Computed values

ZrSnW2N6 (space group R3) | r2SCAN+rVV10 | atomic volume: 11.7 Å^3/atom
Sc4N3 (space group Cmmm), no spin | r2SCAN | ΔHf: -1.85 eV per atom